Simulation summary

DFT-HSE06 predicts that MnFe2F6 (P4_2/mnm, no. 136) has a calculated minimum direct energy gap of 3.61 eV.
DFT-r2SCAN gives AgCuMgF6 (P-31c, no. 163) a bulk modulus of 67 GPa.
DFT-r2SCAN predicts that Hf3Cu (Pm-3n, no. 223) has a number of electrons in occupied 5d states per Hf atom of 3.2, a normalized first moment of the occupied Hf 5d projected density of states about EF of -1.51 eV, a number of electrons in occupied 3d states per Cu atom of 9.6 and a normalized first moment of the occupied Cu 3d projected density of states about EF of -3.20 eV.
DFT-r2SCAN predicts that Fe3Ni (Pm-3n, no. 223) has a magnetic polarization J of 2.28 T and a spin polarisation P(EF) of -66 %.
DFT-r2SCAN predicts that Sc2AuSe (R-3m) has a plasma frequency ωp of 3.77 eV, an rms band velocity at the Fermi level of 4.82 ×10⁵ m/s, a resistivity–mean free path product (ρλ) of 18.8 ×10⁻¹⁶ Ω m², a smallest intraband plasma frequency of 3.57 eV, a highest plasma frequency ωp in any direction of 4.14 eV and a best-axis ρλ of 16.7 ×10⁻¹⁶ Ω m².
DFT-r2SCAN gives Cu4Au5Ga (P4/mmm, no. 123) a nearest-neighbour bond length d(Cu–Au) of 2.66 Å and a nearest-neighbour bond length d(Au–Ga) of 2.76 Å.
r2SCAN+rVV10 predicts that C12H36AgBiI12N4 (P-1, no. 2) has a mean Bader atomic volume of silver of 23.6 Å3, a mean Bader atomic volume of bismuth of 24.4 Å3, a mean Bader atomic volume of carbon of 8.8 Å3, a mean Bader atomic volume of nitrogen of 12.5 Å3, a mean Bader atomic volume of hydrogen of 5.5 Å3 and a mean Bader atomic volume of iodine of 47.6 Å3.
Measurements on CoF2 (P42/mnm) find a bulk modulus of 102 GPa. r2SCAN+U predicts that cobalt fluoride (Pbcn, no. 60) has a slope of Eg versus pressure of -16.5 meV/GPa, a calculated band-gap deformation potential dE_g/d ln V of 1.72 eV, a calculated derivative of the smallest direct gap with respect to ln V of 1.38 eV, a volume dependence of the magnetic moment, ∂ln m/∂ln V of 0.04 and a hydrostatic bulk modulus of 104 GPa.
DFT-r2SCAN gives La3EuO4Cl4 (Pmm2, no. 25) a mh* (∥ a) of 3.3 mₑ, a mh* (∥ b) of 6.1 mₑ and a hole effective mass along c of 10 mₑ.
r2SCAN+rVV10 predicts that CsYGeS4 (P2_1/m, no. 11) has a formation energy relative to the convex hull of 10 meV/atom, a cohesive energy Ec of 4.57 eV per atom and a volumetric mass density of 3.71 g cm⁻³.
DFT-r2SCAN gives IrAuB (Fddd) an average net Bader charge per Ir atom of -0.30 e, an average net Bader charge per Au atom of 0.01 e and an average net Bader charge per B atom of 0.29 e.
DFT-r2SCAN predicts that Ti5P3 (P63/mcm) has an average net Bader charge per Ti atom of 1.17 e and an average net Bader charge per P atom of -1.95 e.